Computed values

an intermediate of the gas-phase ligand exchange RhCl(PF3)2 + AlI3 → RhI(PF3)2 + AlClI2, singlet, with both the old and the new bonds by ωB97X-D3(BJ) => Rh-Cl distance (bond that the reaction breaks) 2.47 Å, Rh-Cl Mayer bond order (bond that the reaction breaks) 0.50, Al-I distance (bond that the reaction breaks) 2.57 Å, Al-I Mayer bond order (bond that the reaction breaks) 0.70, Rh-I distance (bond that the reaction forms) 2.69 Å, Rh-I Mayer bond order (bond that the reaction forms) 0.63
TS of the Rh(PF3)2 + HCl abstraction channel in the gas-phase reaction of H atoms with RhCl(PF3)2, via the spin-doublet route by ωB97X-D3(BJ) => Rh-Cl distance (breaking bond) 2.39 Å, Rh-Cl Mayer bond order (breaking bond) 0.62, H-Cl distance (forming bond) 1.57 Å, H-Cl Mayer bond order (forming bond) 0.47
transition state for gas-phase ligand exchange between RhCl(CO)2 and SiH2Cl2 to give RhH(CO)2 and SiHCl3, singlet pathway, elementary step 2 of 2 by ωB97X-D3(BJ) => Rh-Cl distance (bond that the reaction breaks) 2.45 Å, Rh-Cl Mayer bond order (bond that the reaction breaks) 0.45, Si-H distance (bond that the reaction breaks) 3.55 Å, Si-H Mayer bond order (bond that the reaction breaks) 0.00, Rh-H distance (bond that the reaction forms) 1.56 Å, Rh-H Mayer bond order (bond that the reaction forms) 0.90
the gas-phase protolysis RhCl(CO)2 + CH3CH(CH3)OH → Rh(CH3CH(CH3)O)(CO)2 + HCl by ωB97X-D3(BJ) => Rh-Cl distance (reacting bond in the first reactant) 2.24 Å, Rh-Cl Mayer bond order (reacting bond in the first reactant) 0.84, Hirshfeld charge on the Rh in the first reactant 0.27 e, H-O distance (reacting bond in the second reactant) 0.96 Å, H-O Mayer bond order (reacting bond in the second reactant) 0.98